[DFT (r2SCAN)] amorphous In-Ga-Zn oxide (In:Ga:Zn = 1:3:6), O atom (bonded to 1 Ga and 2 Zn; 2.96 Å from the defect) at interstitial H (charge -1; as a hydroxyl; nearest metals Zn at 2.6 Å, Zn at 2.6 Å, Zn at 2.6 Å, Ga at 2.6 Å and Zn at 2.8 Å) (remark: not checked against measurements; a learned potential made the glass; it may ionize in a larger cell; metals trap two of the electrons, and in HSE06 such forms are almost never as stable as charge +1; includes a lasting rearrangement of the glass; without the cell's charged background, about 0.2 eV higher per unit of positive charge; with the core hole its sign may differ): initial-state O 1s core-level binding energy shift relative to the O average in the defect-free film = -0.47 eV, initial-state oxygen 1s core-electron binding energy minus that of the same atom without the defect = -0.15 eV
[DFT (r2SCAN)] Ga₂O₃ in the amorphous phase, O atom (bonded to 3 Ga; 2.93 Å from the defect) at an O vacancy holding two H (charge 0; as two H on metals; the missing O was bonded to 3 Ga; nearest metals Ga at 1.9 Å, Ga at 2.2 Å, Ga at 2.6 Å, Ga at 2.7 Å and Ga at 2.9 Å) (remark: not checked against measurements; a learned potential made the glass; with the core hole its sign may differ): initial-state O 1s core-level binding energy shift relative to the O average in the defect-free film = -0.10 eV, initial-state oxygen 1s core-electron binding energy minus that of the same atom without the defect = 0.20 eV
[DFT (r2SCAN)] amorphous InGaZnO₄ generated with a cooling rate of 3 K/ps, O atom (neighbours Ga at 1.84 Å (which has 4 O), Zn at 1.94 Å (3 O), In at 2.19 Å (5 O), In at 2.50 Å (5 O); H at 2.25 Å; 2.25 Å from the defect) at an O vacancy holding one H (charge -1; as H on metal; the missing O was bonded to 2 In and 1 Zn; nearest metals In at 1.8 Å, In at 1.9 Å, Zn at 2.2 Å, Ga at 3.3 Å and Zn at 3.5 Å) (remark: not checked against measurements; a learned potential made the glass; it may ionize in a larger cell; metals trap two of the electrons, and in HSE06 such forms are almost never as stable as charge +1; without the cell's charged background, about 0.2 eV higher per unit of positive charge; with the core hole its sign may differ): initial-state O 1s core-level binding energy shift relative to the O average in the defect-free film = -0.07 eV, initial-state oxygen 1s core-electron binding energy minus that of the same atom without the defect = -0.50 eV
[DFT (r2SCAN)] a-GaZnO (Ga:Zn = 2:1), O atom (bonded to 2 Ga; 3.78 Å from the defect) at an O vacancy holding one H (charge +1; as H on metal; the missing O was bonded to 2 Ga and 1 Zn; nearest metals Ga at 1.6 Å, Zn at 2.4 Å, Ga at 2.4 Å, Ga at 3.1 Å and Ga at 3.1 Å) (remark: not checked against measurements; a learned potential made the glass; without the cell's charged background, about 0.2 eV higher per unit of positive charge; with the core hole its sign may differ): initial-state O 1s core-level binding energy shift relative to the O average in the defect-free film = 0.05 eV, initial-state oxygen 1s core-electron binding energy minus that of the same atom without the defect = 0.02 eV
[DFT (r2SCAN)] a-InZnO (In:Zn = 2:1), O atom (bonded to 3 In and 1 Zn; 3.62 Å from the defect) at an O vacancy holding one H (charge +1; as H on metal; the missing O was bonded to 1 In and 2 Zn; nearest metals Zn at 1.9 Å, In at 1.9 Å, Zn at 2.4 Å, In at 3.4 Å and In at 3.5 Å) (remark: not checked against measurements; a learned potential made the glass; without the cell's charged background, about 0.2 eV higher per unit of positive charge; with the core hole its sign may differ): initial-state O 1s core-level binding energy shift relative to the O average in the defect-free film = 0.37 eV, initial-state oxygen 1s core-electron binding energy minus that of the same atom without the defect = -0.02 eV
[DFT (r2SCAN)] a-GaZnO (Ga:Zn = 1:5), O atom (bonded to 1 Ga and 2 Zn; 2.91 Å from the defect) at an O vacancy (charge +2; the missing O was bonded to 1 Ga and 2 Zn; nearest metals Ga at 1.8 Å, Zn at 2.1 Å, Zn at 2.5 Å, Zn at 3.2 Å and Zn at 3.6 Å) (remark: not checked against measurements; a learned potential made the glass; without the cell's charged background, about 0.2 eV higher per unit of positive charge; with the core hole its sign may differ): initial-state O 1s core-level binding energy shift relative to the O average in the defect-free film = 0.09 eV, initial-state oxygen 1s core-electron binding energy minus that of the same atom without the defect = 0.23 eV
[DFT (r2SCAN)] a-GaZnO (Ga:Zn = 1:1), O atom (bonded to 2 Ga and 1 Zn; 3.61 Å from the defect) at an O vacancy with one H 2.4 Å away (charge -1; as H on metal; the missing O was bonded to 1 Ga and 2 Zn; the metals nearest to the vacant site are Ga at 1.4 Å, Zn at 1.6 Å, Zn at 1.7 Å, Ga at 3.3 Å and Ga at 3.4 Å) (remark: not checked against measurements; a learned potential made the glass; metals trap two of the electrons; without the cell's charged background, about 0.2 eV higher per unit of positive charge; with the core hole its sign may differ): initial-state O 1s core-level binding energy shift relative to the O average in the defect-free film = 0.09 eV, initial-state oxygen 1s core-electron binding energy minus that of the same atom without the defect = 0.01 eV
[DFT (r2SCAN)] amorphous In-Ga-Zn oxide (In:Ga:Zn = 1:3:2), O atom (bonded to 2 Ga and 2 Zn; 2.98 Å from the defect) at an O vacancy holding one H (charge -1; as H on metal; the missing O was bonded to 2 Ga and 1 Zn; nearest metals Ga at 1.5 Å, Ga at 1.6 Å, Zn at 2.0 Å, Ga at 3.5 Å and Zn at 3.5 Å) (remark: not checked against measurements; a learned potential made the glass; metals trap two of the electrons, and in HSE06 such forms are almost never as stable as charge +1; without the cell's charged background, about 0.2 eV higher per unit of positive charge; with the core hole its sign may differ): initial-state O 1s core-level binding energy shift relative to the O average in the defect-free film = 0.61 eV, initial-state oxygen 1s core-electron binding energy minus that of the same atom without the defect = -0.02 eV
[DFT (r2SCAN)] amorphous In-Ga oxide (In:Ga = 1:1), O atom (bonded to 3 Ga; 3.46 Å from the defect) at an O vacancy holding one H (charge -1; as H on metal; the missing O was bonded to 1 In and 2 Ga; nearest metals Ga at 2.0 Å, Ga at 2.2 Å, In at 2.3 Å, In at 2.8 Å and In at 3.5 Å) (remark: not checked against measurements; a learned potential made the glass; metals trap two of the electrons, and in HSE06 such forms are almost never as stable as charge +1; includes a lasting rearrangement of the glass; without the cell's charged background, about 0.2 eV higher per unit of positive charge; with the core hole its sign may differ): initial-state O 1s core-level binding energy shift relative to the O average in the defect-free film = -0.55 eV, initial-state oxygen 1s core-electron binding energy minus that of the same atom without the defect = -0.06 eV
[DFT (r2SCAN)] In-Ga-Zn oxide (amorphous, 3:2:1 metal atomic ratio), O atom (bonded to 2 In, 1 Ga and 1 Zn; 3.69 Å from the defect) at interstitial H (charge +1; as a hydroxyl; nearest metals Zn at 2.3 Å, Ga at 2.4 Å, In at 2.6 Å, Ga at 3.0 Å and In at 3.0 Å) (remark: not checked against measurements; a learned potential made the glass; without the cell's charged background, about 0.2 eV higher per unit of positive charge; with the core hole its sign may differ): initial-state O 1s core-level binding energy shift relative to the O average in the defect-free film = 0.00 eV, initial-state oxygen 1s core-electron binding energy minus that of the same atom without the defect = -0.09 eV
[DFT (r2SCAN)] In-Ga-Zn oxide (amorphous, 2:3:1 metal atomic ratio), O atom (neighbours Ga at 1.88 Å (which has 4 O), Ga at 1.88 Å (4 O), Ga at 1.89 Å (5 O)), non-defective cell, melt-quench realization 3 (remark: not checked against measurements; a learned potential made the glass): initial-state O 1s core-level binding energy shift relative to the O average in the defect-free film = 0.47 eV
[DFT (r2SCAN)] a-InZnO (In:Zn = 1:2), O atom (bonded to 2 In and 2 Zn; 3.63 Å from the defect) at an O vacancy (charge +2; the missing O was bonded to 4 Zn; nearest metals Zn at 2.0 Å, Zn at 2.4 Å, Zn at 2.8 Å, Zn at 2.8 Å and Zn at 3.1 Å) (remark: not checked against measurements; a learned potential made the glass; includes a lasting rearrangement of the glass; without the cell's charged background, about 0.2 eV higher per unit of positive charge; with the core hole its sign may differ): initial-state O 1s core-level binding energy shift relative to the O average in the defect-free film = 0.36 eV, initial-state oxygen 1s core-electron binding energy minus that of the same atom without the defect = 0.25 eV
[DFT (r2SCAN)] a-InGaO (In:Ga = 1:5), O atom (bonded to 3 Ga; 2.68 Å from the defect) at an O vacancy (charge +2; the missing O was bonded to 4 Ga; nearest metals Ga at 2.2 Å, Ga at 2.3 Å, Ga at 3.1 Å, Ga at 3.1 Å and Ga at 3.1 Å) (remark: not checked against measurements; a learned potential made the glass; includes a lasting rearrangement of the glass; without the cell's charged background, about 0.2 eV higher per unit of positive charge; with the core hole its sign may differ): initial-state O 1s core-level binding energy shift relative to the O average in the defect-free film = -0.16 eV, initial-state oxygen 1s core-electron binding energy minus that of the same atom without the defect = 0.32 eV
[DFT (r2SCAN)] In-Ga-Zn oxide (amorphous, 3:1:1 metal atomic ratio), O atom (neighbours In at 2.20 Å (which has 6 O), In at 2.22 Å (6 O), In at 2.23 Å (5 O), In at 2.28 Å (5 O); 2.51 Å from the defect) at interstitial H (charge -1; as H on metal; nearest metals In at 1.9 Å, In at 1.9 Å, Ga at 3.2 Å, Ga at 3.3 Å and Ga at 3.3 Å) (remark: not checked against measurements; a learned potential made the glass; usually not the lowest form at this charge; without the cell's charged background, about 0.2 eV higher per unit of positive charge; with the core hole its sign may differ): initial-state O 1s core-level binding energy shift relative to the O average in the defect-free film = -0.19 eV, initial-state oxygen 1s core-electron binding energy minus that of the same atom without the defect = -0.59 eV
[DFT (r2SCAN)] a-InZnO (In:Zn = 1:1), O atom (neighbours Zn at 1.91 Å (which has 4 O), Zn at 2.00 Å (4 O), Zn at 2.01 Å (4 O), In at 2.13 Å (4 O); 2.89 Å from the defect) at an O vacancy (charge 0; the missing O was bonded to 1 In and 2 Zn; nearest metals Zn at 1.4 Å, Zn at 1.7 Å, In at 1.9 Å, Zn at 3.4 Å and Zn at 3.5 Å) (remark: not checked against measurements; a learned potential made the glass; with the core hole its sign may differ): initial-state O 1s core-level binding energy shift relative to the O average in the defect-free film = 0.06 eV, initial-state oxygen 1s core-electron binding energy minus that of the same atom without the defect = 0.15 eV
[DFT (r2SCAN)] a-InZnO (In:Zn = 5:1), O atom (bonded to 3 In; to 4 In without the defect; 3.52 Å from the defect) at an O vacancy (charge +2; the missing O was bonded to 3 In; nearest metals In at 1.9 Å, In at 2.1 Å, In at 3.0 Å, In at 3.6 Å and In at 3.7 Å) (remark: not checked against measurements; a learned potential made the glass; includes a lasting rearrangement of the glass; without the cell's charged background, about 0.2 eV higher per unit of positive charge; with the core hole its sign may differ): initial-state O 1s core-level binding energy shift relative to the O average in the defect-free film = -0.34 eV, initial-state oxygen 1s core-electron binding energy minus that of the same atom without the defect = -0.07 eV